Calculated properties

Within BEEF-vdW on rescaled rev-vdW-DF2 geometries, Ta substituting for one Co atom at a depth of 0.9 Å in Co/Si-terminated CoSi(100) (remark: the same calculation in rev-vdW-DF2 missed its lab check on pure metals) is found to have a segregation energy relative to the equivalent site 4.3 Å below the surface (negative if this site is favored) of -1.51 eV.
a pseudomorphic Al film on Ru(0001) was studied in r2SCAN+rVV10 (remark: this method missed its lab check on wetting), where its ΔE per atom for adding monolayer 1 from unstrained bulk metal (< 0 for wetting) equals -1.03 eV, its ΔEf (ML 2) per atom vs. unstrained bulk metal equals -0.18 eV, its ΔEf (ML 3) per atom vs. unstrained bulk metal equals 0.17 eV, its γ(1 ML/substrate) − γ(bare substrate), with μ_metal = E_bulk equals -2.62 J/m2, its binding energy per atom of the first monolayer relative to free atoms (positive = bound) equals 4.77 eV and its overlayer-to-subsurface energy difference per atom, E_sub − E_surf, for the first ML capped by one substrate layer equals 0.17 eV.
A primary knock-on nitrogen atom in silicon nitride (β-Si₃N₄ structure, PKA off the threefold axes with 3 Si neighbors, 182-atom supercell, 0 K, recoil direction [-0.03 -0.1 0.13 1], 60° from the direction to a bonded neighbor, impact parameter 0.3 Å with the Si atom 3.4 Å ahead, single trajectory, PKA energy 56.3 eV) was studied in RPBE on r2SCAN geometries (remark: not checked against measurements), where its excess energy of the relaxed damaged cell over the undamaged cell equals 9.97 eV.
an isolated slab with 8 metal-atom layers built from bulk ferroelectric Pca21 HfO₂ in the (101) orientation (ε_biaxial = -3%, bare slab, polar axis ∥ [001], +/− faces defined by as-cut P) was studied in r2SCAN+rVV10 (remark: not checked against measurements; the film left that phase as it relaxed, and what it became depends on the search), where its mean bond distance from O to its 2 nearest-neighbor cations at the surface the polarization points away from equals 2.03 Å, its average Bader charge of 2-fold cation-coordinated oxygen at the negatively polarized surface equals -1.27 e, its mean bond distance from O to its 3 nearest-neighbor cations at the surface the polarization points away from equals 2.14 Å and its average Bader charge of 3-fold cation-coordinated oxygen at the negatively polarized surface equals -1.31 e.
A Ga atom (bonded to 4 O; 3.68 Å from the defect) at an O vacancy (charge 0; the missing O was bonded to 1 Ga and 2 Zn; nearest metals Ga at 1.4 Å, Zn at 1.6 Å, Zn at 2.2 Å, Ga at 3.1 Å and Ga at 3.5 Å) in amorphous Ga-Zn-O with Ga:Zn = 1:1 was studied in r2SCAN (remark: not checked against measurements; a learned potential made the glass; with the core hole its sign may differ), where its initial-state gallium 1s core-electron binding energy minus its mean value in the film without defects equals -0.18 eV and its change in the atom's initial-state Ga 1s binding energy on introducing the defect equals -0.07 eV.
Within rev-vdW-DF2//r2SCAN+rVV10, atomic I adsorbed on α-cristobalite SiO2(101) with 4.9 single silanols per nm² (coverage 0.61 per nm²) (remark: the same calculation in r2SCAN+rVV10 missed its lab check) is found to have an adsorption energy (negative if bound) of -0.37 eV and an adsorption energy E_ads, with ½ E(I2) as the adsorbate reference of 0.75 eV.
Within r2SCAN, an O atom (neighbours In at 2.07 Å (which has 4 O), In at 2.13 Å (5 O), In at 2.13 Å (5 O); 2.58 Å from the defect) at an O vacancy holding one H (charge 0; as H on metal; the missing O was bonded to 3 In and 1 Ga; nearest metals In at 1.9 Å, Zn at 2.1 Å, In at 2.3 Å, Ga at 3.0 Å and Ga at 3.5 Å) in amorphous InGaZnO4 of low density (5.53 g/cm³) (remark: not checked against measurements; a learned potential made the glass; this form is never the stable one in HSE06) is found to have an oxygen-17 isotropic hyperfine coupling (HFC) of -94.0 MHz, a ¹⁷O hyperfine tensor eigenvalue closest to zero of -83.0 MHz, a ¹⁷O hyperfine tensor eigenvalue of second-largest magnitude of -84.0 MHz and a largest-magnitude principal value of the ¹⁷O hyperfine tensor of -115 MHz.
Within HSE06, free-standing Janus MoSSe ML (2H) containing N at one S site (remark: a charge is only barely stable; such values missed their lab check) is found to have a (+/0) thermodynamic transition level above the valence band edge of 0.06 eV, a (+/0) thermodynamic transition level below the conduction band edge of 2.05 eV and a vacuum-referenced (+1/0) charge transition level of -6.01 eV.
YPt₂Sn in #194 (geometry optimized at the r²SCAN level) was studied in PBEsol, where its ρλ along the a axis at constant λ equals 11.9 ×10⁻¹⁶ Ω m², its c-axis ρ₀λ figure of merit in the constant-mean-free-path approximation equals 25.0 ×10⁻¹⁶ Ω m² and its ρ·λ (constant-MFP model, with ρ taken as 3/Tr σ) equals 14.4 ×10⁻¹⁶ Ω m².
the dissociation of adsorbed CF₃C(O)₂CHC(O)O into adsorbed CF₃C(O)₂CHCO and O on Cu(111) was studied in optB88-vdW//rev-vdW-DF2 (remark: the same calculation in rev-vdW-DF2 missed its lab check), where its reaction barrier measured from the adsorbed reactant equals 0.72 eV.
Within r2SCAN + Boltzmann transport with electron-phonon scattering, YPb3 in Pm-3m (remark: this method missed its lab check on Hall coefficients for a constant mean free path; may not be converged) is found to have an initial slope dρ_H/dB of the ordinary Hall resistivity at 295 K (negative if electron-like) of 0.263 ×10⁻¹⁰ m³/C and a Hall mobility limited by electron-phonon scattering at T = 295 K of 0.94 cm²/(V s).
Within RPBE//rev-vdW-DF2, atomic Cl adsorbed on Ni/Si-terminated NiSi(111) precovered with 1.9 acac per nm² (1.54 nm² cell, acac: acetylacetonate) (remark: the same calculation in rev-vdW-DF2 missed its lab check on clean surfaces; the clean surface's cell may differ in width) is found to have a ΔE_ads relative to the clean surface (positive = weaker adsorption) of 0.08 eV.
Within PBEsol, phosphorus replacing iridium at the 60-degree (1/2)⟨110⟩ dislocation in iridium in #225 (b = 1/2⟨110⟩, line direction ⟨110⟩, slip plane (111), defect spacing of 8.1 Å along the line) is found to have a P nearest-neighbour distance in bulk of 2.37 Å and a Löwdin partial charge of P in bulk material of -0.07 e.
Within PBEsol + dilute-defect thermodynamics, calcium disilicide in #166 (Si-rich by 0.2 at.%) (remark: the same calculation in r2SCAN missed its lab check on diffusion in compounds; a lower path may exist) is found to have an Ea,eff for V_Ca-mediated diffusion along [001] at 300 °C (formation + migration) of 5.39 eV, an Ea,eff for V_Si-mediated diffusion along [001] at 300 °C (formation + migration) of 5.83 eV, a Q_eff for c-axis diffusion via divacancies at 300 °C, E_f + Em of 4.93 eV and an effective activation energy of Ca interstitial diffusion along the c axis at 300 °C (formation + migration) of 7.31 eV.
titanium disilicide in #70 (C54-type structure, setting with b < a < c, [101] tensile loading, remaining stresses relaxed to zero) was studied in r2SCAN (remark: this method missed its lab check), where its ideal strength in tension (first peak of the true stress vs. strain curve) equals 23.2 GPa and its ideal strength to Young's modulus ratio equals 0.104.
Within HSE06 on r2SCAN+rVV10 geometries, a free-standing (-101) film of 8 cation layers cut from monoclinic (P21/c) Hf0.5Zr0.5O2 (Hf and Zr in alternate planes, with 1 × (3 O replaced by 2 N) on each face per 35 Å² cell) (remark: not checked against measurements) is found to have a surface energy (mean of both faces, relative to the crystal and free NH3 and H2O at 0 K) of 3.22 J/m2, an energy with respect to the bulk monoclinic (P21/c) phase and isolated NH₃ and H₂O molecules at 0 K of 880.7 meV per cation, a reaction energy ΔE of the bare slab with NH₃, giving off H₂O, per 3 O removed and 2 N incorporated (ΔE < 0 favourable) of 3.961 eV, a magnitude of the vacuum-level step across the film of 0.01 eV and a change in ionization potential relative to the bare film (from the bulk VBM, averaged over both surfaces) of 0.30 eV.
Within scalar-relativistic r2SCAN, an isolated pair of neutral Mg and Ti atoms (lowest electronic state found, classical scattering by the repulsive part of the potential, by centre-of-mass energy) (remark: not checked against measurements) is found to have a diffusion cross-section Q⁽¹⁾ at E = 100 eV of 3.09 Å², a diffusion cross-section Q⁽¹⁾ at E = 300 eV of 1.63 Å², a diffusion cross-section Q⁽¹⁾ at E = 1000 eV of 0.725 Å² and a diffusion cross-section Q⁽¹⁾ at E = 3000 eV of 0.321 Å².
hydrolytic Si–Cl scission in SiCl₃-Cl by H₃O⁺ under acidic aqueous conditions (3 extra explicit H2O, [etchant] = 1 M, associative pathway) was studied in ωB97M-V/SMD//B3LYP-D4 (remark: this method missed its lab check; probably too high, as the hydronium must stay beside the bond), where its E_elec(RC) rel. to isolated reactants equals -11.8 kJ mol⁻¹, its electronic energy ΔE of the first TS (formation of the silicon-oxygen bond) with the isolated reactants as zero equals 8.6 kJ mol⁻¹, its adduct-intermediate electronic energy measured from the reactants at infinite separation equals -7.0 kJ mol⁻¹, its ΔEel(TS2, Si–Cl cleavage + 2 H transfers) vs. separated reactants equals 19.3 kJ mol⁻¹ and its electronic energy of the post-reaction complex with respect to the separated reactants equals -37.8 kJ mol⁻¹.
Within r2SCAN+rVV10, H₂S/(2×2)-O/Ru(0001) with a quarter monolayer of hcp-site O (molecular adsorption, coverage 0.99 nm⁻²) is found to have a net atoms-in-molecules (Bader) charge on the adsorbate of 0.14 e and a work function change upon adsorption of -0.57 eV.
Within transition-state theory on RPBE with rev-vdW-DF2's prefactor, an isolated Ir adatom on the clean, Ti-terminated TiN(111) surface (remark: the same calculation in r2SCAN+rVV10 missed its lab check on barriers; the program warned about an electronic state; the slab's magnetism may be an artefact) is found to have a jump rate per path along the easiest diffusion direction at 25 °C of 1.4e+07 s⁻¹, a jump rate per path along the easiest diffusion direction at 100 °C of 1.4e+08 s⁻¹, a jump rate per path along the easiest diffusion direction at 250 °C of 2.1e+09 s⁻¹ and a jump rate per path along the easiest diffusion direction at 400 °C of 9.2e+09 s⁻¹.
An O atom (bonded to 3 In; 2.67 Å from the defect) at interstitial H (charge -1; as H on metal; nearest metals In at 1.8 Å, In at 1.9 Å, Ga at 2.8 Å, In at 3.4 Å and Ga at 3.5 Å) in amorphous phase of In-Ga-Zn-O with 2:1:1 cation stoichiometry was studied in HSE06 on r2SCAN geometries (remark: such values missed their lab check; a learned potential made the glass; usually not the lowest form at this charge), where its oxygen-17 quadrupolar coupling C_Q equals 4.96 MHz.
Within scalar-relativistic r2SCAN, the Co–Sb pair (neutral atoms, isolated) (lowest state found, V(r)/(Z_1Z_2e²/4πε_0r)) (remark: not checked against measurements) is found to have a screening function Φ(R = 0.3 Å) of 0.130, a screening function Φ(R = 0.35 Å) of 0.102, a screening function Φ(R = 0.4 Å) of 0.0817, a screening function Φ(R = 0.45 Å) of 0.0663, a screening function Φ(R = 0.5 Å) of 0.0529 and a screening function Φ(R = 0.6 Å) of 0.0338.
Within r2SCAN, wurtzite-type GaN containing Ge at 18.8% of cation sites and charge-balancing cation vacancies at 6.25% of cation sites (zero external stress, single Ga₃₆Ge₉N₄₈ SQS cell, lowest-lying free (unconstrained) switching path found, 48-f.u. cell) (remark: not checked against measurements) is found to have an energy barrier to polarisation reversal, ΔEb of 89.4 meV per formula unit.
Within rev-vdW-DF2//r2SCAN+rVV10, the reaction O-TiCl3* + H2O → O-TiCl2(OH)* + HCl (co-reactant's ligand exchange; following O-H* + TiCl4 → O-TiCl3* + HCl; the grafted Ti is bonded to one O and one OH of the surface) on hydroxylated (001) surface of anatase TiO₂, bearing 4.7 terminal OH groups per square nanometre (surface supercell of 1.28 nm²) (remark: not checked against measurements) is found to have a precursor-state adsorption energy before reaction (negative = bound) of -0.84 eV.
S in bcc Mo (at the Σ13 (431)[1̄11] STGB) (0.99 at/nm² of solute) was studied in PBEsol (remark: the same calculation in r2SCAN missed its lab check), where its most negative segregation energy among the sites, from the most stable site in bulk Mo (negative = attractive) equals -1.81 eV.
Within CCSD(T)//ωB97X-D3(BJ), gaseous NiFCl (name: chlorofluoronickel) (remark: not checked against measurements; a ground state's spin is unsure) is found to have an IE_ad of 11.74 eV.
single hydrogen atom at an oxygen vacancy site in amorphous In-Ga-Zn oxide, cation ratio In:Ga:Zn = 5:1:6 (q = +1, d(H–Ga) = 1.62 Å, d(H–In) = 2.26 Å, d_min(H···O) = 2.62 Å) was studied in r2SCAN (remark: a learned potential made the glass; this method's wavenumbers just missed their lab check), where its top harmonic frequency among the H vibrations equals 1667 cm^-1 and its Bader charge of H equals -0.47 e.
Within ωB97M-V/SMD//B3LYP-D4, the intermediate in the aqueous cleavage of the Ge-Si bond of GeH2(OH)-SiH3 (a cluster model of SiGe) by water (3 further explicit waters, in pure water, direct path with no adduct; at this point: with the bond broken and a new group on the center) is found to have an IAO partial charge of the central Ge of 1.17 e and an IAO partial charge of the leaving silicon atom of -0.25 e.
Within r2SCAN, As substituting for Si at the Σ19 (331)[1-10] symmetric tilt grain boundary in diamond-cubic Si (substituting for Si 3.9 Å from the boundary plane, charge 0, one solute atom per 0.97 nm²) (remark: not checked against measurements; a carrier is delocalized, so it depends on the cell's size) is found to have a ΔE_seg (bulk Si substitutional reference, negative = exothermic segregation) of 0.00 eV.
Within HSE06 on r2SCAN+rVV10 geometries, Al in place of Hf paired with a vacancy of O at the 180° domain wall on (010) in polar orthorhombic (Pca21) Hf0.5Zr0.5O2 (with the tetragonal pattern reversed and the polar layers in register, which is locally Pbca, cations ordered in planes that alternate along c, charge +1, defect at (0, 0, 0) and (-0.25, -0.25, 0.25) of the non-polar parent's cell, 3-fold O site, one defect per 53 Å² of wall, wall moving with oxygen crossing the cation plane) (remark: not checked against measurements; uncorrected for its images' field, which can attract the wall) is found to have an energy barrier for the DW to step through the point defect, easy direction of motion of 0.521 eV, an energy barrier for the domain wall to step through the defect in the harder direction of 0.529 eV, an overall barrier to wall passage through the defect, lower-barrier direction of 1.125 eV and an Ea for domain-wall motion past the defect (overall, hard direction) of 1.166 eV.
Within transition-state theory on rev-vdW-DF2//r2SCAN+rVV10, the reaction [C11H19O2]* + Mo(CO)6 → [C11H19O2]Mo(CO)5* + CO at a full inhibitor layer of 2,2,6,6-tetramethyl-3,5-heptanedione (enol) (bound by Hthd + OH* → C11H19O2* + H2O; 1.8 per nm²) on non-crystalline Al₂O₃ with 7.2 surface OH groups per square nanometer (1.11 nm² surface unit cell, gas-phase pressure of 10 Pa) (remark: not checked against measurements; one patch of a glass that a learned potential made; the slab has a lower form; with estimated vibrations) is found to have an Arrhenius activation energy for reaction from the adsorbed state (250 °C) of 1.97 eV, a log k (base 10, k in s⁻¹) for the surface reaction from the adsorbed state at 250 °C of -6.7, a decadic logarithm of the reverse reaction rate constant, k in s⁻¹, at 250 °C of 7.1 and a log10 of the reactive sticking coefficient at 250 °C of -21.0.
Within r2SCAN-D4/SMD//B3LYP-D4 with no outer waters, the aqueous conversion of [Zn(C2H3O2)2(H2O)4] (octahedral, singlet, ligand bound by 2 carboxyl O) to [Zn(C2H3O2)2(H2O)3] (octahedral, singlet, ligand bound by 3 carboxyl O) (balanced by liquid water; ligand, in any protonation state: acetate) (remark: not checked against measurements) is found to have a Gibbs energy change under standard-state conditions at 25 °C of -3.3 kJ mol⁻¹.